DFT results

We ran r²SCAN on the (10-10) surface of Y2RhSi3 [P63/mmc] (ending in 2 Y over Y and, on the other side, ending in Y over 4 Si) and found that its avg. surface energy γ_s is 1.88 J/m^2 and its azimuthally averaged mean surface stress (tensile > 0) is 0.6 N/m.

We ran r²SCAN with HSE06 band edges on a Si_N center in sodalite-type Mg4P6N12S and found that its acceptor level (0/1-) above E_v is 4.07 eV and its acceptor level (0/1-) below E_c is 2.29 eV.

We ran r²SCAN on a Sn3(P2O7)2(11-1) slab [P2_1/c] (terminated by O over SnO, P and SnO, from the bulk band edges) and found that its VBM depth below vacuum is 7.19 eV.

When the (101) surface of La2Mn2O3Se2 [I4/mmm] (ending in half a plane of MnO over La) is calculated with r²SCAN, the surface energy σ is 0.90 J/m^2.

When a random alloy of Mo0.5W0.5O3 [P21/c] is calculated with r²SCAN, the ΔE_mix is 3.8 meV per atom, the regular solution parameter Ω is 0.062 eV per shared site, the volumetric mass density is 5.83 g/cm^3 and the V/V_Vegard − 1 is -0.3 %.

We ran r²SCAN+rVV10 with HSE06 band edges on a Pb_Bi center in emplectite BiCuS2 (defect formation energy minimized over growth conditions) and found that its energy of formation for net charge 0 with the electron chemical potential at the VBM is 0.90 eV and its energy of formation for net charge -1 with the electron chemical potential at the VBM is 0.95 eV.

We ran r²SCAN+rVV10 with HSE06 band edges on a Li_Sr center in Sr2TbAlSe5 [Cmc2_1] (at (0, 0.12, 0), Wyckoff 4a) and found that its E_ZPL (electron capture, initial charge 0) is 1.98 eV, its Franck–Condon relaxation energy on electron trapping by the 0 charge state is 0.46 eV, its avg. phonon energy (e⁻ capture at q = 0) is 21 meV, its Huang–Rhys factor S (lower bound, electron capture, q = 0) is 22.2, its classical nonradiative multiphonon (NMP) barrier for electron capture in charge state 0 is 1.24 eV and its free-to-bound emission peak (radiative electron capture, initial q = 0) is 1.51 eV.

We ran r²SCAN with HSE06 band edges on a Ga_Zn center in Zn2GaPN4 [I-4] (at (0, 0, 0), Wyckoff 2a) and found that its donor level (1+/0) above E_v is 3.84 eV and its donor level (1+/0) below E_c is 0.04 eV.